Simulation summary

According to B2GP-PLYP-D3(BJ)//ωB97X-D3(BJ), the gas-phase dissociative ionization e⁻ + BMeBr2 → BMeBr + Br⁺ + 2 e⁻ (remark: not checked against measurements) has a thermodynamic energy threshold E_thr at 0 K of 16.01 eV.
According to ωB97M-V//ωB97X-D3(BJ), the gas-phase dissociative electron attachment e⁻ + ZnH(SiMe3) → Zn(SiMe3)⁻ + H (remark: not checked against measurements) has a thermodynamic energy threshold E_thr at 0 K of 2.38 eV.
According to CCSD(T)//ωB97X-D3(BJ), the gas-phase dissociative electron attachment e⁻ + MoO2Et → Mo(O)Et + O⁻ (remark: not checked against measurements; some of this molecule's thresholds have a large triples correction) has a thermodynamic energy threshold E_thr at 0 K of 5.51 eV.
At the B2GP-PLYP-D3(BJ)//ωB97X-D3(BJ) level, the gas-phase dissociative ionization e⁻ + MgCl(OEt) → MgCl⁺ + OEt + 2 e⁻ (remark: not checked against measurements; a structure keeps a stray imaginary mode) shows a thermodynamic energy threshold E_thr at 0 K of 11.78 eV.
At the CCSD(T)//ωB97X-D3(BJ) level, the reaction VO2(g) + e⁻ → VO(g) + O⁻(g) (remark: not checked against measurements; some of this molecule's thresholds have a large triples correction) shows a thermodynamic energy threshold E_thr at 0 K of 4.34 eV.
At the CCSD(T)//ωB97X-D3(BJ) level, the EI fragmentation of gaseous Cu(PF3) to Cu⁺ (Cu(PF3) + e⁻ → Cu⁺ + PF3 + 2e⁻) (remark: not checked against measurements) shows a thermodynamic energy threshold E_thr at 0 K of 8.10 eV.
According to B2GP-PLYP-D3(BJ)//ωB97X-D3(BJ), the gas-phase dissociative ionization e⁻ + InCl3 → InCl2 + Cl⁺ + 2 e⁻ (remark: not checked against measurements) has a thermodynamic energy threshold E_thr at 0 K of 16.48 eV.
According to CCSD(T)//ωB97X-D3(BJ), the gas-phase ion-pair formation e⁻ + AlMe(NEtMe) → Al(NEtMe)⁺ + CH3⁻ + e⁻ (remark: not checked against measurements) has a thermodynamic energy threshold E_thr at 0 K of 9.41 eV.
At the PBE0-D3(BJ)//ωB97X-D3(BJ) level, the gas-phase dissociative ionization e⁻ + SnCl2Br → SnCl2⁺ + Br + 2 e⁻ (remark: not checked against measurements) shows a thermodynamic energy threshold E_thr at 0 K of 11.29 eV.
According to PBE0-D3(BJ)//ωB97X-D3(BJ), the gas-phase dissociative electron attachment e⁻ + AlMe(NiPr2) → Al(NiPr2) + CH3⁻ (remark: not checked against measurements) has a thermodynamic energy threshold E_thr at 0 K of 1.77 eV.
At the PBE0-D3(BJ)//ωB97X-D3(BJ) level, the H⁺ + CF3CCF2 + 2e⁻ channel in electron ionization of gaseous CF3CH=CF2 (parent molecule: 1,1,3,3,3-pentafluoropropene) shows a thermodynamic energy threshold E_thr at 0 K of 18.53 eV.
According to PBE0-D3(BJ)//ωB97X-D3(BJ), the gas-phase dissociative electron attachment e⁻ + ZrCl2(OMe)2 → ZrCl(OMe)2 + Cl⁻ (remark: not checked against measurements) has a thermodynamic energy threshold E_thr at 0 K of 1.53 eV.